First-principles data

formula, symmetry, case, functional, remark, isotropic ²⁷Al hyperfine coupling a [MHz], axial ²⁷Al hyperfine coupling b (A∥ = a + 2b) [MHz]
alpha-alumina, R-3c, "substitutional N impurity at the O site (N_O), charge 0, spin 1/2, about C2 symmetry, nucleus: Al with 5 O at 1.84 to 2.02 Å and 1 N at 2.02 Å, 2.02 Å from the atom with the most spin, mean of 2 alike", HSE, the isotropic part lacks core polarization, 5.43, 3.76
w-aluminum nitride, -, "C–vacancy defect pair (C_N–V_N), charge -1, spin 1/2, about Cs symmetry, nucleus: Al with 3 N at 1.89 to 1.91 Å, 3.07 Å from the atom with the most spin", HSE, the isotropic part lacks core polarization, 191, 14.2